Simulation summary

Compound  Symmetry  System  Functional  Remark  Result
Pd₃Ir₃GeSi₂  P6̄, No. 174  on the lattice of Pd3Ni3GeSi2  DFT (PBEsol)  -  average DOS within approximately ±0.2 eV of the Fermi level 0.598 states/eV per atom
Tl₂Se₃ (thallium selenide)  C2/c, No. 15  -  r2SCAN meta-GGA  -  average DOS within approximately ±0.2 eV of the Fermi level 0.390 states/eV per atom
Mn-Ga compound MnGa  Pm3̄m, No. 221  -  r2SCAN meta-GGA  -  average DOS within approximately ±0.2 eV of the Fermi level 0.538 states/eV per atom; mean Fermi speed 4.979 10⁵ m/s; spin polarization near the Fermi level -55.94 %; largest local spin magnetic moment μ_spin 3.587 Bohr magnetons
SnSTe  C2/m  +1.6% biaxial strain in the (100) plane  r2SCAN meta-GGA  -  average DOS within approximately ±0.2 eV of the Fermi level 0.147 states/eV per atom
Mg-Pt-Au compound Mg₃Pt₂Au  P4/mmm, No. 123  -  r2SCAN-L  -  average DOS within approximately ±0.2 eV of the Fermi level 0.256 states/eV per atom
NiAlGe (nickel aluminum germanide)  F4̄3m, No. 216  at 4 GPa  N12  -  average DOS within approximately ±0.2 eV of the Fermi level 0.315 states/eV per atom; mean Fermi speed 9.569 10⁵ m/s
Ru-Pt compound RuPt₂  Immm, No. 71  -  DFT (PBEsol)  -  average DOS within approximately ±0.2 eV of the Fermi level 1.519 states/eV per atom; mean Fermi speed 3.587 10⁵ m/s
Mn₂N (manganese nitride)  P6₃/mmc, No. 194  at 4 GPa  r2SCAN meta-GGA  -  average DOS within approximately ±0.2 eV of the Fermi level 0.810 states/eV per atom
Zr2TaSiC4  P3m1  +1.5% biaxial strain in the (11-20) plane  rev-vdW-DF2  -  average DOS within approximately ±0.2 eV of the Fermi level 0.396 states/eV per atom
ordered Ba₂As₀.₅P₀.₅  P4/mmm, No. 123  -  DFT (PBEsol)  -  average DOS within approximately ±0.2 eV of the Fermi level 0.808 states/eV per atom; Hill-averaged shear modulus GH 10.34 GPa; E_VRH 27.89 GPa; elastic constant C11 44.49 GPa; elastic constant C12 30.40 GPa; elastic constant C13 17.56 GPa
CaF2-type CoSi₂  -  +2% biaxial strain in the (001) plane  DFT-LDA  -  average DOS within approximately ±0.2 eV of the Fermi level 0.348 states/eV per atom; mean Fermi speed 7.338 10⁵ m/s; strain energy 7.754 meV/atom; mean in-plane stress σ∥ (positive = tensile) 4.905 GPa
Sc2NbZn  P4/mmm  -  DFT-LDA  -  average DOS within approximately ±0.2 eV of the Fermi level 0.983 states/eV per atom; mean Fermi speed 2.697 10⁵ m/s
3R-NbS₂  -  +1.5% shear strain between [11-20] and [0001]  GFN1-xTB (tight binding)  doubtful: it relaxed to a cell whose proportions differ from the given one's by over 8%  average DOS within approximately ±0.2 eV of the Fermi level 1.402 states/eV per atom; mean Fermi speed 1.164 10⁵ m/s; strain energy -0.210 meV/atom; τ_shear -0.243 GPa
Nb-Ta-Mo compound Nb₃Ta₂Mo₂  R3̄m, No. 166  -  optB86b-vdW  -  average DOS within approximately ±0.2 eV of the Fermi level 0.952 states/eV per atom
Si5GeSn4  R3m  at 4 GPa  DFT (PBEsol)  -  average DOS within approximately ±0.2 eV of the Fermi level 0.033 states/eV per atom
ordered Hf₀.₅Zr₀.₅WGe  I4mm, No. 107  -  r2SCAN meta-GGA  -  average DOS within approximately ±0.2 eV of the Fermi level 0.426 states/eV per atom